amorphous In2O3, O atom (bonded to 4 In; 3.62 Å from the defect) at interstitial H (charge -1; as a hydroxyl; nearest metals In at 2.5 Å, In at 2.7 Å, In at 2.8 Å, In at 2.9 Å and In at 2.9 Å) / r²SCAN (remark: such values missed their lab check; a learned potential made the glass; it may ionize in a larger cell; metals trap two of the electrons, and in HSE06 such forms are almost never as stable as charge +1; includes a lasting rearrangement of the glass) / ¹⁷O C_Q 2.02 MHz / asymmetry parameter η of the electric field gradient tensor 0.62
an extra Ca atom in amorphous In2O3, charge +2, mean over cells / r²SCAN (remark: a learned potential made the glass) / Q_Bader(Ca) at the initial minimum of the migration path 1.58 e / net spin moment at the start of migration 0.0 Bohr magnetons / nearest-neighbor distance of Ca in the initial state of migration 2.23 angstrom / strain energy of the glass in the initial state of migration 2.98 eV
4H-silicon carbide, B_{Si}–Ga_{Si} center, 4H polytype, charge -1, spin 1/2, on the hexagonal site of Si and the hexagonal site of Si, about C1 symmetry, nucleus: C with 1 B at 1.67 Å, 2 Si at 1.89 Å and 1 Ga at 2.15 Å, with the most spin / r2SCAN on HSE06 geometries / Voronoi spin population of the atom 0.342 electrons
zinc-blende indium(III) phosphide in F-43m, no. 216, P_{In}–P_{In} center, charge +2, Cs symmetry, local vibrational mode: the 9th highest of 12 found about its light atoms, in a phonon gap / r²SCAN (remark: the defect has a further local mode, which wasn't calculated; further local modes may be missing; may depend on the cell's size and k-points) / kinetic-energy share of the mode on the defect's P lying farther from its nearest P neighbour 0.21 / fraction of the mode's kinetic energy on one P atom 2.23 Å from the defect P atom 0.15 / fraction of the mode's kinetic energy on one P atom 2.25 Å from the defect P (larger fraction of 2 such atoms) 0.12 / fraction of the mode's kinetic energy on a P atom 2.25 Å from the defect P (smaller fraction of 2 such atoms) 0.10 / share of the mode's kinetic energy on the defect's P with the shorter distance to its nearest P 0.07 / squared amplitude of the normalized mass-weighted eigenvector on an In atom close to the defect 0.06
gaseous Pd(allyl)2, name: bis(allyl)palladium / CCSD(T)//ωB97X-D3(BJ) (remark: not checked against measurements) / VIE 7.74 eV / adiabatic ionisation energy 7.43 eV
zircon-type hafnium orthosilicate, V_{Si}, charge +2, spin 2, about Cs symmetry, nucleus: Si with 5 O at 1.65 to 1.86 Å, part of the defect, 3.28 Å from the atom with the most spin / HSE06 (remark: a lower, rearranged state exists; the state is in doubt; the isotropic part lacks core polarization) / eigenvalue of A(²⁹Si) closest to zero 9.98 MHz / ²⁹Si principal hyperfine coupling constant (intermediate in magnitude) 10.3 MHz / largest-magnitude principal component of A(²⁹Si) 10.4 MHz
aqueous Hf(OH)3-OHf(OH)3 + HF2⁻ reaction (Hf–O cleavage, HfO2 cluster model), 3 extra explicit H2O, [etchant] = 1 M, incoming ligand coordinates to the metal first / ωB97M-V/SMD//B3LYP-D4 (remark: this method missed its lab check; includes the metal's uptake of water; the metal may hold too few waters; forms with a further bridge, which can be much lower, were left out) / ΔG of the reactant complex vs. separated reactants (25 °C) -90.2 kJ/mol / first transition-state free energy with respect to infinitely separated reactants (hafnium–fluorine bond formation and hydrogen transfer, 25 °C) -79.3 kJ/mol / ΔG of the first intermediate (bond unbroken, new non-aqua ligand on the metal) vs. separated reactants at 25 °C -145.8 kJ/mol / Gibbs free energy of TS2 (Hf–F bond formation) relative to the separated reactants at 25 °C -112.3 kJ/mol / Gibbs energy of the 2nd intermediate with respect to the infinitely separated reactants at 25 °C (bond retained, new group other than water coordinated to the metal) -186.8 kJ/mol / Gibbs free energy of TS3 (Hf-O bond cleavage) relative to the separated reactants at 25 °C -126.2 kJ/mol
hydroxylated monoclinic HfO2(-111), with 2.3 terminal OH and 2.3 bridging OH per nm², band of the symmetric Hf-O stretch of OH bonded to two Hf (mixed with the bend of OH bonded to two Hf; Hf-O stretch of OH bonded to two Hf; 2 modes per cell) at the reacting site after the step O-H* + HfBr4 → O-HfBr3* + HBr, 1.3 nm² cell / rev-vdW-DF2 (remark: not checked against measurements; the product may have lower forms; less sure, as it couples to atoms that were held) / IR band intensity per simulation cell (electric field along the surface normal) 11 km/mol
Ge dangling bond back-bonded to two Ge and one O near the Al2O3/Ge(001) interface, 0.3 Å into the Ge from interface 2, the lower (001) face of Ge against Al2O3, total charge 0, reaction: Ge-H + H2O → Ge-OH + H2 / RPBE + transition-state theory with a kT/h prefactor (remark: one path at one site in one model; not checked against measurements) / lg(kf/s⁻¹), ZPE-corrected, at 125 °C -5.7 / lg(kf/s⁻¹), ZPE-corrected, at 400 °C 2.1 / base-10 logarithm of the reverse rate constant (s⁻¹) including zero-point energy at 125 °C 5.3 / base-10 logarithm of the reverse rate constant (s⁻¹) including zero-point energy at 400 °C 8.6
Pt(NH2)2F4 + NH3 → Pt(NH2)3F3 + HF (gas-phase protonolysis) / ωB97M-V//ωB97X-D3(BJ) (remark: this method missed its lab check on activation energies; spin-contaminated; a species has a lower, rearranged form; part of the path wasn't followed, so the barrier may be higher) / enthalpy barrier at 298 K with respect to the free reactants on the singlet potential energy surface 75.8 kJ/mol
alpha-Al2O3 in R-3c, Cl on O's site next to Ga on Al's site, charge 0, spin 1/2, about C1 symmetry / HSE06 (remark: this charge is never the stable one) / total spin population on the Al atoms 0.03 electrons / total spin population on the Cl atoms 0.05 electrons / total spin population on the Ga atoms 0.45 electrons / total spin population on the O atoms 0.48 electrons
gaseous Pt(CH3S)(CH3)(cod), cod: 1,5-cyclooctadiene / ωB97X-D3(BJ) / molecular dipole moment 4.30 D
Ge(100)-(2×1) with one OH and one H per dimer, all OH on the same side of the dimer row, reaction O-H* + TiCl4 → O-TiCl3* + HCl (first ligand exchange), surface cell area 1.28 nm² / RPBE//r2SCAN+rVV10 (remark: not checked against measurements) / adsorption energy before reaction (negative if bound) 0.19 eV / energy change on going from the separated reactants to the separated products 0.21 eV / product-complex energy relative to the separated reactants (products adsorbed, not yet desorbed) 0.41 eV / ΔE_des of the gaseous product -0.20 eV
m-zirconium dioxide, Ge_{Zr}–O_{i} center, charge +1, spin 1/2, about C1 symmetry, nucleus: Zr with 8 O at 2.07 to 2.83 Å, 2.21 Å from the atom with the most spin / HSE06 (remark: the isotropic part is numerically unsure by about 3 MHz; the isotropic part lacks core polarization) / isotropic ⁹¹Zr HFCC -0.65 MHz
wurtzite Zn0.67Mg0.33O doped with Si (4.17% of cation sites), charge-compensated by cation vacancies (4.17% of cation sites), fully relaxed, single Zn28Mg16Si2O48 SQS / LDA (remark: the same calculation in r2SCAN+rVV10 missed its lab check) / εxx^∞ (x ⊥ c) 3.84 / high-frequency dielectric constant parallel to the c axis 3.91
clean AlN(10-10) surface, etch step (*F)(*NH)AlF2 → the surface without it + AlF3(g) (AlF3 leaving; once the site has reacted with 3 HF), 0.93 nm² supercell / HSE06-D3(BJ)//r2SCAN+rVV10 (remark: not checked against measurements; it's only for a move to another site; the initial surface has a lower form) / ΔE to the adsorbed products, before desorption -1.21 eV
Si2Cl6* → SiCl2SiCl3* + Cl* on the Si-terminated CoSi2(111) surface with 1.8 PF3/nm² preadsorbed, 1.12 nm² surface supercell / harmonic transition-state theory on optB88-vdW//rev-vdW-DF2 (remark: the same calculation in rev-vdW-DF2 missed its lab check on clean surfaces' barriers; may be too fast, as any rise to the separated fragments isn't counted) / 200 °C forward rate constant, log10(k/s⁻¹) 0.2 / 300 °C forward rate constant, log10(k/s⁻¹) 2.3 / 400 °C forward rate constant, log10(k/s⁻¹) 3.9 / log₁₀ of the reaction probability per gas-surface collision at 300 °C, without blocking by the layer -7.7
amorphous Ga-Zn mixed oxide with a molar Ga-to-Zn ratio of 1:2, O atom (bonded to 2 Ga and 1 Zn; 3.64 Å from the defect) at an O vacancy (charge 0; the missing O was bonded to 4 Zn; nearest metals Zn at 1.4 Å, Zn at 1.4 Å, Zn at 1.7 Å, Zn at 3.1 Å and Zn at 3.4 Å) / LAK on r2SCAN geometries (remark: such values missed their lab check; a learned potential made the glass; the sign means little, as η is near 1) / ¹⁷O C_Q -4.16 MHz
the gas-phase reaction Ru(C2H5)Cp(CO)2 + C6H5OH → Ru(OC6H5)Cp(CO)2 + C2H6, second reactant: a molecular model of a phenolic hydroxyl; surface modeled: an oxidised carbon mask, or a resist / PBE0-D3(BJ)//ωB97X-D3(BJ) (remark: not checked against measurements) / relative enthalpy ΔH of the singlet TS in step 2 of 2 at 298 K (separated reactants as zero) 86.0 kJ/mol
N2H4* dissociation to 2 NH2* on the Ru(0001) surface covered with 9.8 CO per nm², 1.02 nm² surface supercell / r2SCAN+rVV10//rev-vdW-DF2 (remark: not checked against measurements) / energy change of the surface reaction, each species adsorbed on its own -1.15 eV
the reaction AlH(CH3)2* → AlH(CH3)* + CH3* on Al-terminated Al3Ta(110) precovered with 17.9 Ta per nm², 1.4 nm² cell / harmonic transition-state theory on rev-vdW-DF2 (remark: this method missed its lab check on clean surfaces' barriers; it may split as it lands; the barrier may be too high, as the path starts above the reactants' lowest state; further bonds break past the saddle) / 200 °C forward rate constant, log10(k/s⁻¹) 9.7 / 300 °C forward rate constant, log10(k/s⁻¹) 10.3 / 400 °C forward rate constant, log10(k/s⁻¹) 10.7
bare W(110) surface, Cl atom (bonded to Si) of intact adsorbed SiCl4, adsorbed at an areal density of 0.88/nm² / r2SCAN ΔSCF on r2SCAN+rVV10 geometries (remark: not checked against measurements; at best metastable, as a reacted form is lower) / Cl 2p3/2 BE shift, initial-state part (adsorbate-free surface WF added, reference: Cl bonded to Si in gas-phase SiCl4) 1.28 eV
gallium(III) nitride in P6_3mc, no. 186, N primary knock-on atom (PKA), wurtzite, PKA bonded to 4 Ga, 192-atom supercell at 0 K, recoil direction [-0.37 1 -0.63 0.32], 20° from the direction to a bonded neighbor, impact parameter 0.7 Å with the Ga atom 1.8 Å ahead, single trajectory at a PKA energy of 29.7 eV / r2SCAN molecular dynamics / distance of the primary knock-on atom (PKA) from its initial position at 293.3 fs 3.38 angstrom / distance of the primary knock-on atom (PKA) from its initial position at 438.9 fs 3.45 angstrom
β-silicon nitride in P6_3/m, no. 176, B_{Si}–C_{Si} center, total magnetic moment 1 μB for q = 0 and 0 μB for q = -1, metastable configuration at q = 0 / DD-r2SCAN (remark: the pair isn't bound at some charges; such values missed their lab check) / emission FWHM at 0 K for electron capture in charge state 0 0.70 eV